Computed values

gas-phase reaction cyclo[C(CH3)(SiCl3)CHCHCHCH] → cyclo[C(CH2)CHCHCHCH] + SiHCl3 by r2SCAN+rVV10//PBE0-D3(BJ) (remark: the same calculation in ωB97M-V missed its lab check on main-group barriers) → enthalpy barrier at 298 K for one step 312.5 kJ/mol